Simulation summary

LiMnAu4Zn2 (#123) was studied in PBEsol (remark: not the ground state), where its magnetic moment equals 0.49 μ_B/atom.
RuBi2AlO6 (R-3) was studied in BEEF-vdW, where its magnetic moment equals 0.10 μ_B/atom.
Within LDA, Na3CrH6 (#12) (biaxially strained by -1% in the (001) plane) is found to have a magnetic moment of 0.30 μ_B/atom.
Fe8Au (#71) (spins antiparallel between neighbouring (001) planes) was studied in HSE03, where its magnetic moment equals 0.00 μ_B/atom.
MnCo2PdNi4 (#47) was studied in OFR2, where its magnetic moment equals 1.20 μ_B/atom.
Within LDA, Fe5Pt4Mn (P4/mmm) (remark: doubtful) is found to have a magnetic moment of 1.23 μ_B/atom.
Pu4BiAs3 (#221) was studied in r2SCAN, where its magnetic moment equals 2.50 μ_B/atom.
CoPtAgAl3 (I4/mmm) was studied in LDA, where its magnetic moment equals 0.10 μ_B/atom.
Fe3Co4Mn3 (P3m1) (on the lattice of Fe3Co4Pd3) was studied in PBEsol (remark: doubtful), where its magnetic moment equals 1.41 μ_B/atom.
Within rev-vdW-DF2+U+SOC, CaCr2S4 (#10) (spin-parallel state) is found to have a magnetic moment of 0.86 μ_B/atom.
Within rMS-RPBEl, CuTa2O6 (Cmmm) is found to have a magnetic moment of 0.11 μ_B/atom.
Within HSE12, Ti2ZrMoS8 (#10) (-1.5% uniaxial deformation along [100]) is found to have a magnetic moment of 0.17 μ_B/atom.